First-principles data

crystal & space group & method & DOS(EF) [per eV per atom] \\
\hline
Ga1 Li1 & P4/mmm, no. 123 & r2SCAN & 0.31 \\
Ag1 Al1 Au7 Cu2 O2 & P3m1, no. 156 & r2SCAN+rVV10 & 0.207 \\
Au4 Hf1 & I4/m, no. 87 & r2SCAN & 0.251 \\